Simulation summary

* In2O, sheet, two layers, turned 180°, In over In: r2SCAN+D3(BJ) density of states N(E) averaged over approximately E_F ± 0.2 eV 0.114 states/eV per atom
* Mg2Pt2AlGa in P-3m1, 2 + 2 superlattice: HSE06 hybrid DFT calculated energy gap 0.00 eV